DFT-HSE06 predicts that a B-on-N antisite in cubic BN (charge 0, spin 1, about Cs symmetry, nucleus: B with 3 N at 1.53 to 1.57 Å and 1 B at 1.66 Å, 1.66 Å from the atom with the most spin) (remark: the ground state is unsure; in a test radical the isotropic part was over 25% off the all-electron value) has an isotropic hyperfine parameter a for ¹¹B of 29.0 MHz and a dipolar hyperfine coupling T of ¹¹B (A∥ = a_iso + 2T) of 8.54 MHz.